Relaxed structures from a DFT study of these cases, among others:
- the reaction HBr(g) → HBr(surface, split or whole) on initially bare GaAs(110), after adsorbing 0.7 HBr per nm²
- the removal of one surface atom as GaBr(g) on initially bare GaAs(110), after adsorbing 0.7 HBr per nm²
- the removal of one surface atom as Ga(g) on bare GaAs(110)
- the reaction HBr(g) → HBr(surface, split or whole) on initially bare GaAs(110), after adsorbing 2.2 HBr per nm²
- the removal of one surface atom as GaBr(g) on initially bare GaAs(110), after adsorbing 2.2 HBr per nm²
- the removal of one surface atom as GaBr3(g) on initially bare GaAs(110), after adsorbing 2.2 HBr per nm²
- the removal of one surface atom as AsBr3(g) on initially bare GaAs(110), after adsorbing 2.2 HBr per nm²
- the reaction HBr(g) → HBr(surface, split or whole) on initially bare GaAs(110), after adsorbing 4.4 HBr per nm²

They can include metastable forms and reference structures, such as a clean host or a free molecule. Learned potentials proposed many of the starting structures, and made any amorphous part.

The surface at one coverage (As30BrGa30H), relaxed in r2SCAN+rVV10 with the first 24 atoms held:
62
Lattice="11.9803 0 0 0 11.2952 0 0 0 28" pbc="T T F"
As 1.997 1.584 2
As 5.99 1.583 2.001
As 9.984 1.584 2
As 1.997 7.231 2
As 5.99 7.231 2
As 9.984 7.231 2
Ga 0 0.397 2.671
Ga 3.993 0.396 2.671
Ga 7.987 0.396 2.671
Ga 0 6.044 2.671
Ga 3.993 6.044 2.671
Ga 7.987 6.044 2.671
Ga 1.996 2.787 4.159
Ga 5.99 2.787 4.159
Ga 9.984 2.787 4.159
As 0 4.211 4.239
As 3.993 4.21 4.239
As 7.987 4.21 4.239
Ga 1.997 8.434 4.158
Ga 5.99 8.434 4.159
Ga 9.984 8.434 4.158
As 0 9.858 4.238
As 3.993 9.858 4.238
As 7.987 9.858 4.238
Ga 3.987 0.01 6.231
Ga 7.99 0.014 6.226
As 1.989 1.437 6.232
As 5.988 1.444 6.242
As 9.994 1.433 6.224
Ga 0.009 5.636 6.242
Ga 7.994 5.646 6.227
As 1.998 7.075 6.226
As 5.982 7.057 6.202
As 9.99 7.069 6.228
Ga 0.002 11.288 6.231
Ga 3.977 5.628 6.253
As 7.993 4.177 8.203
Ga 5.981 8.509 8.171
As 0.009 9.84 8.213
As 3.967 9.873 8.23
As 8.002 9.863 8.214
Ga 2.015 2.785 8.311
Ga 5.949 2.791 8.332
Ga 10.008 2.776 8.297
As 0.013 4.222 8.251
As 3.98 4.246 8.259
Ga 1.998 8.396 8.31
Ga 9.989 8.43 8.285
Ga 0.005 0.381 9.775
Ga 3.988 0.415 9.808
Ga 7.983 0.406 9.778
Ga 8.16 5.962 9.785
Ga 0.03 6.059 9.832
As 5.965 6.964 10.087
Ga 3.792 5.691 10.233
As 9.99 1.571 10.45
As 1.978 1.579 10.471
As 5.999 1.579 10.484
As 1.981 7.287 10.488
As 10.015 7.266 10.49
H 6.125 7.895 11.264
Br 4.019 4.436 12.19

The surface at one coverage (As30Br3Ga30H3), relaxed in r2SCAN+rVV10 with the first 24 atoms held:
66
Lattice="11.9803 0 0 0 11.2952 0 0 0 28" pbc="T T F"
As 1.997 1.584 2
As 5.99 1.583 2.001
As 9.984 1.584 2
As 1.997 7.231 2
As 5.99 7.231 2
As 9.984 7.231 2
Ga 0 0.397 2.671
Ga 3.993 0.396 2.671
Ga 7.987 0.396 2.671
Ga 0 6.044 2.671
Ga 3.993 6.044 2.671
Ga 7.987 6.044 2.671
Ga 1.996 2.787 4.159
Ga 5.99 2.787 4.159
Ga 9.984 2.787 4.159
As 0 4.211 4.239
As 3.993 4.21 4.239
As 7.987 4.21 4.239
Ga 1.997 8.434 4.158
Ga 5.99 8.434 4.159
Ga 9.984 8.434 4.158
As 0 9.858 4.238
As 3.993 9.858 4.238
As 7.987 9.858 4.238
As 1.996 1.419 6.22
As 5.987 1.419 6.216
As 9.988 1.403 6.201
Ga 3.981 5.644 6.229
Ga 11.978 5.644 6.235
Ga 7.999 5.663 6.233
As 1.994 7.071 6.224
As 5.984 7.071 6.213
As 9.993 7.088 6.232
Ga 0.015 11.276 6.24
Ga 3.983 11.28 6.254
Ga 7.984 11.281 6.254
Ga 6.031 2.84 8.216
Ga 9.954 2.862 8.161
As 0.01 4.201 8.223
As 3.971 4.178 8.211
As 7.99 4.283 8.235
Ga 5.983 8.499 8.21
As 0.01 9.812 8.222
As 8.004 9.866 8.246
Ga 1.981 2.729 8.301
Ga 2.034 8.412 8.293
Ga 9.961 8.383 8.341
As 3.978 9.895 8.255
Ga 0.189 0.298 9.817
Ga 3.828 5.965 9.806
Ga 11.955 6.031 9.801
As 5.95 1.335 10.131
As 9.99 1.333 10.094
As 6.017 6.957 10.132
Ga 3.838 0.053 10.232
Ga 8.186 5.704 10.23
Ga 7.955 11.248 10.257
As 2.008 1.639 10.506
As 1.948 7.241 10.493
As 10.024 7.257 10.51
H 6 2.231 11.34
H 10.095 2.234 11.294
H 5.857 7.899 11.297
Br 8.024 4.279 12.093
Br 3.954 10.006 12.144
Br 8.034 10.033 12.223

The surface at one coverage (As30Br6Ga30H6), relaxed in r2SCAN+rVV10 with the first 24 atoms held:
72
Lattice="11.9803 0 0 0 11.2952 0 0 0 28" pbc="T T F"
As 1.997 1.584 2
As 5.99 1.583 2.001
As 9.984 1.584 2
As 1.997 7.231 2
As 5.99 7.231 2
As 9.984 7.231 2
Ga 0 0.397 2.671
Ga 3.993 0.396 2.671
Ga 7.987 0.396 2.671
Ga 0 6.044 2.671
Ga 3.993 6.044 2.671
Ga 7.987 6.044 2.671
Ga 1.996 2.787 4.159
Ga 5.99 2.787 4.159
Ga 9.984 2.787 4.159
As 0 4.211 4.239
As 3.993 4.21 4.239
As 7.987 4.21 4.239
Ga 1.997 8.434 4.158
Ga 5.99 8.434 4.159
Ga 9.984 8.434 4.158
As 0 9.858 4.238
As 3.993 9.858 4.238
As 7.987 9.858 4.238
As 1.997 1.409 6.205
As 5.99 1.409 6.205
As 9.984 1.409 6.205
Ga 3.993 5.634 6.25
Ga 7.987 5.634 6.25
As 1.997 7.057 6.205
As 5.99 7.057 6.205
As 9.983 7.057 6.205
Ga 0 11.282 6.25
Ga 3.993 11.282 6.25
Ga 7.987 11.282 6.25
Ga 0 5.635 6.25
Ga 1.997 2.817 8.199
Ga 5.99 2.817 8.199
Ga 9.984 2.817 8.199
As 0 4.22 8.238
As 3.993 4.221 8.238
As 7.987 4.221 8.238
Ga 1.997 8.465 8.199
Ga 5.99 8.465 8.199
Ga 9.984 8.465 8.199
As 0 9.868 8.238
As 3.994 9.868 8.238
As 7.987 9.868 8.238
As 1.997 1.333 10.143
As 5.99 1.333 10.144
As 9.983 1.333 10.143
As 1.997 6.981 10.143
As 5.99 6.981 10.143
As 9.984 6.981 10.143
Ga 0 5.595 10.26
Ga 3.993 5.595 10.26
Ga 7.987 5.595 10.26
Ga 0 11.243 10.26
Ga 3.993 11.243 10.26
Ga 7.987 11.243 10.26
H 1.996 2.22 11.357
H 5.99 2.22 11.357
H 9.983 2.22 11.357
H 1.996 7.867 11.357
H 5.99 7.867 11.357
H 9.984 7.867 11.357
Br 0 4.284 12.17
Br 3.993 4.283 12.17
Br 7.987 4.283 12.17
Br 0 9.931 12.17
Br 3.994 9.931 12.17
Br 7.987 9.931 12.17

The surface at one coverage (As30Br9Ga30H9), relaxed in r2SCAN+rVV10 with the first 24 atoms held:
78
Lattice="11.9803 0 0 0 11.2952 0 0 0 28" pbc="T T F"
As 1.997 1.584 2
As 5.99 1.583 2.001
As 9.984 1.584 2
As 1.997 7.231 2
As 5.99 7.231 2
As 9.984 7.231 2
Ga 0 0.397 2.671
Ga 3.993 0.396 2.671
Ga 7.987 0.396 2.671
Ga 0 6.044 2.671
Ga 3.993 6.044 2.671
Ga 7.987 6.044 2.671
Ga 1.996 2.787 4.159
Ga 5.99 2.787 4.159
Ga 9.984 2.787 4.159
As 0 4.211 4.239
As 3.993 4.21 4.239
As 7.987 4.21 4.239
Ga 1.997 8.434 4.158
Ga 5.99 8.434 4.159
Ga 9.984 8.434 4.158
As 0 9.858 4.238
As 3.993 9.858 4.238
As 7.987 9.858 4.238
Ga 0.002 0.02 6.23
Ga 3.991 0.02 6.23
Ga 7.987 0.023 6.228
As 1.997 1.43 6.215
As 5.989 1.429 6.209
As 9.985 1.43 6.209
As 1.997 7.036 6.205
As 5.989 7.031 6.189
As 9.985 7.031 6.189
Ga 0.001 5.607 6.27
Ga 3.993 5.606 6.269
Ga 7.987 5.605 6.278
As 0.001 9.797 8.147
As 3.992 9.797 8.147
As 7.987 9.792 8.133
Ga 1.996 2.81 8.236
Ga 5.994 2.816 8.223
Ga 9.98 2.816 8.223
Ga 1.997 8.406 8.219
Ga 5.99 8.406 8.189
Ga 9.984 8.406 8.189
As 0.001 4.219 8.275
As 3.992 4.219 8.275
As 7.987 4.226 8.3
H 3.997 10.645 9.388
H 7.987 10.629 9.38
H 11.977 10.645 9.387
Br 1.997 1.438 10.133
Br 6.027 1.359 10.062
Br 9.946 1.358 10.062
As 5.991 6.977 10.143
As 9.983 6.977 10.143
As 1.996 6.959 10.183
Ga 4.002 5.557 10.335
Ga 11.971 5.557 10.335
Ga 7.987 5.569 10.368
H 5.977 7.877 11.349
H 9.997 7.877 11.349
H 1.997 7.869 11.384
H 4.404 2.845 11.734
H 11.569 2.845 11.734
H 7.987 2.952 12.076
As 4.044 4.183 12.314
As 11.93 4.182 12.314
As 7.987 4.398 12.489
Ga 1.997 3.894 13.644
Ga 5.914 4.834 13.757
Ga 10.06 4.834 13.757
Br 5.832 7.14 14.015
Br 10.142 7.141 14.013
Br 1.997 1.734 14.405
Br 1.997 5.699 15.061
Br 5.871 3.54 15.633
Br 10.102 3.543 15.634

The surface at one coverage (As30Br9Ga30H9), relaxed in r2SCAN+rVV10 with the first 24 atoms held:
78
Lattice="11.9803 0 0 0 11.2952 0 0 0 28" pbc="T T F"
As 1.997 1.584 2
As 5.99 1.583 2.001
As 9.984 1.584 2
As 1.997 7.231 2
As 5.99 7.231 2
As 9.984 7.231 2
Ga 0 0.397 2.671
Ga 3.993 0.396 2.671
Ga 7.987 0.396 2.671
Ga 0 6.044 2.671
Ga 3.993 6.044 2.671
Ga 7.987 6.044 2.671
Ga 1.996 2.787 4.159
Ga 5.99 2.787 4.159
Ga 9.984 2.787 4.159
As 0 4.211 4.239
As 3.993 4.21 4.239
As 7.987 4.21 4.239
Ga 1.997 8.434 4.158
Ga 5.99 8.434 4.159
Ga 9.984 8.434 4.158
As 0 9.858 4.238
As 3.993 9.858 4.238
As 7.987 9.858 4.238
As 1.997 1.425 6.23
As 5.99 1.425 6.23
As 9.984 1.425 6.23
Ga 0 5.639 6.242
Ga 3.993 5.638 6.242
Ga 7.987 5.638 6.242
As 1.997 7.043 6.186
As 5.99 7.043 6.186
As 9.983 7.043 6.186
Ga 0 11.294 6.245
Ga 3.993 11.294 6.245
Ga 7.987 11.294 6.245
As 0 4.164 8.205
As 3.993 4.164 8.205
As 7.987 4.164 8.205
Ga 1.997 8.444 8.172
Ga 5.99 8.444 8.172
Ga 9.984 8.444 8.172
As 0 9.83 8.176
As 3.994 9.831 8.176
As 7.987 9.83 8.176
Ga 1.997 2.775 8.285
Ga 5.99 2.775 8.285
Ga 9.984 2.775 8.285
H 0 5.035 9.431
H 3.993 5.035 9.43
H 7.987 5.035 9.43
Br 1.997 7.094 10.049
Br 5.99 7.094 10.049
Br 9.984 7.093 10.049
As 1.996 1.274 10.222
As 5.99 1.274 10.222
As 9.983 1.274 10.222
Ga 0 11.153 10.192
Ga 3.993 11.154 10.192
Ga 7.987 11.154 10.192
Br 0 9.911 12.16
Br 3.993 9.913 12.161
Br 7.987 9.912 12.161
Ga 1.996 2.298 12.405
Ga 5.99 2.298 12.406
Ga 9.984 2.297 12.406
Br 1.994 4.606 12.392
Br 5.989 4.606 12.392
Br 9.982 4.606 12.393
As 0 1.799 13.73
As 3.993 1.8 13.729
As 7.987 1.799 13.73
H 0 0.527 14.512
H 3.992 0.53 14.515
H 7.985 0.528 14.513
H 0 2.822 14.831
H 3.993 2.825 14.829
H 7.987 2.823 14.83

The surface at one coverage (As30Br12Ga30H12), relaxed in r2SCAN+rVV10 with the first 24 atoms held:
84
Lattice="11.9803 0 0 0 11.2952 0 0 0 28" pbc="T T F"
As 1.997 1.584 2
As 5.99 1.583 2.001
As 9.984 1.584 2
As 1.997 7.231 2
As 5.99 7.231 2
As 9.984 7.231 2
Ga 0 0.397 2.671
Ga 3.993 0.396 2.671
Ga 7.987 0.396 2.671
Ga 0 6.044 2.671
Ga 3.993 6.044 2.671
Ga 7.987 6.044 2.671
Ga 1.996 2.787 4.159
Ga 5.99 2.787 4.159
Ga 9.984 2.787 4.159
As 0 4.211 4.239
As 3.993 4.21 4.239
As 7.987 4.21 4.239
Ga 1.997 8.434 4.158
Ga 5.99 8.434 4.159
Ga 9.984 8.434 4.158
As 0 9.858 4.238
As 3.993 9.858 4.238
As 7.987 9.858 4.238
Ga 4.001 0.026 6.228
Ga 11.975 0.009 6.226
As 1.992 1.423 6.206
As 6.005 1.429 6.227
As 9.98 1.419 6.205
As 1.989 7.044 6.196
As 5.992 7.035 6.194
As 9.981 7.066 6.23
Ga 7.993 11.289 6.243
Ga 3.986 5.628 6.251
Ga 8.003 5.622 6.256
Ga 11.96 5.622 6.259
As 4.007 9.815 8.146
As 11.96 9.781 8.129
Ga 1.958 2.814 8.215
Ga 6.003 2.824 8.245
Ga 9.99 2.806 8.215
As 3.983 4.198 8.238
Ga 2.007 8.439 8.194
Ga 5.997 8.423 8.19
As 8.011 9.781 8.162
As 8.003 4.233 8.264
As 11.962 4.232 8.259
Ga 9.988 8.328 8.348
H 0.028 10.683 9.33
H 7.944 10.645 9.39
H 4.011 10.657 9.389
Br 1.973 1.356 10.054
Br 9.935 1.398 10.081
As 1.951 6.956 10.124
Br 5.93 1.521 10.19
Ga 3.982 5.635 10.192
Ga 11.826 5.656 10.25
Ga 8.168 5.775 10.159
As 6.013 6.974 10.162
As 10.024 7.251 10.524
H 2.04 7.851 11.329
H 5.968 7.913 11.334
H 11.87 9.837 11.319
H 3.111 2.924 12.022
Br 8.098 4.236 12.115
Br 0.153 4.294 12.147
As 3.896 4.179 12.227
Br 3.767 10.037 12.2
Br 7.944 10.025 12.229
H 11.753 0.466 12.529
H 5.212 3.683 12.729
As 11.867 10.281 12.754
H 3.276 4.811 13.427
H 10.911 6.442 13.601
Ga 9.695 9.61 13.696
Ga 2.082 9.726 13.794
Br 5.853 6.736 13.998
Ga 7.877 5.633 14.166
As 9.77 7.182 14.234
Br 1.835 7.446 14.243
Br 2.277 11.108 15.604
H 10.193 7.091 15.671
Br 9.488 10.664 15.723
Br 8.025 4.033 15.786

The surface at one coverage (As30Br12Ga30H12), relaxed in r2SCAN+rVV10 with the first 24 atoms held:
84
Lattice="11.9803 0 0 0 11.2952 0 0 0 28" pbc="T T F"
As 1.997 1.584 2
As 5.99 1.583 2.001
As 9.984 1.584 2
As 1.997 7.231 2
As 5.99 7.231 2
As 9.984 7.231 2
Ga 0 0.397 2.671
Ga 3.993 0.396 2.671
Ga 7.987 0.396 2.671
Ga 0 6.044 2.671
Ga 3.993 6.044 2.671
Ga 7.987 6.044 2.671
Ga 1.996 2.787 4.159
Ga 5.99 2.787 4.159
Ga 9.984 2.787 4.159
As 0 4.211 4.239
As 3.993 4.21 4.239
As 7.987 4.21 4.239
Ga 1.997 8.434 4.158
Ga 5.99 8.434 4.159
Ga 9.984 8.434 4.158
As 0 9.858 4.238
As 3.993 9.858 4.238
As 7.987 9.858 4.238
Ga 4.001 -0.001 6.237
As 1.996 1.406 6.201
As 6.001 1.414 6.217
As 9.974 1.407 6.203
Ga 4.005 5.676 6.218
Ga 11.966 5.664 6.227
As 6.028 7.04 6.204
As 9.952 7.043 6.203
As 1.99 7.06 6.192
Ga 11.971 11.287 6.25
Ga 7.992 5.534 6.339
Ga 7.987 11.273 6.255
Ga 9.835 2.878 8.149
As 11.944 4.148 8.134
As 4.039 4.163 8.124
Ga 2.008 2.834 8.173
Ga 6.148 2.9 8.162
Ga 1.963 8.444 8.192
Ga 6.004 8.436 8.201
Ga 9.981 8.44 8.201
As 3.984 9.82 8.186
As 11.963 9.869 8.236
As 7.991 9.855 8.262
As 8.001 4.41 8.498
H 4.01 5.069 9.322
H 11.959 5.026 9.354
As 1.995 1.346 10.112
As 5.985 1.319 10.097
As 9.976 1.404 10.147
Br 1.976 7.029 10.064
Ga 3.98 11.248 10.121
Br 5.927 7.222 10.219
Br 10.083 7.188 10.177
Ga 11.963 11.266 10.231
Ga 8.013 11.255 10.261
H 5.89 2.106 11.38
H 2.047 2.19 11.353
H 6.909 4.091 11.405
H 8.513 5.724 11.619
Ga 9.97 2.896 12.028
H 3.222 8.498 12.021
Br 3.916 4.473 12.084
As 4.007 9.763 12.143
Br 0.231 10.044 12.217
Br 11.858 4.22 12.269
As 8.067 4.45 12.28
Br 8.033 10.213 12.368
H 5.372 9.306 12.544
H 3.483 10.392 13.394
H 10.584 0.172 13.991
Br 2.431 1.624 14.245
As 10.044 1.554 14.168
Ga 3.445 3.708 14.213
Ga 7.235 4.996 14.511
Br 6.102 6.976 14.591
H 8.792 1.317 14.949
Br 5.752 3.11 15.073
H 10.954 2.134 15.201
Br 2.546 5.225 15.646
Br 9.024 4.7 15.935
